Calculated properties

Q: What does SCAN give for V10Sn3Si3 (P-62m, no. 189) (under biaxial strain of -3.6% in the (10-10) plane, other dimensions fixed)?
A: The near-Fermi-level density of states (DOS, window half-width ≈ 0.4 eV) is 0.709 states/eV per atom.

Q: What does DFT (PBEsol) give for TiNbCo6 (P-6m2, no. 187) (sheared by +0.75% between the [0001] and [1-100] axes)?
A: The mean nearest-neighbour (NN) spacing is 2.437 Å, the minimum first-shell coordination distance d_min of Ti is 2.529 Å and the distance from Ti to its farthest first-shell neighbor is 2.548 Å.

Measurements on GeSb4Te7 (amorphous) find an optical gap of 0.5 eV (film, optical transmission).
Task: estimate the hybrid DFT (HSE06) result for hexagonal GeSb4Te7 (remark: doubtful: the step to a band edge, which was taken from another method's bands, may not hold here).
Answer: calculated band gap 0.3 eV

Q: What does PET-OMAD-S (machine-learned potential) give for SnGe5N8 (Pm, no. 6) (sheared by +5.4% between the [001] and [010] axes)?
A: The energy relative to the unstrained structure is 6.593 meV/atom and the shear stress σ_s is 3.076 GPa.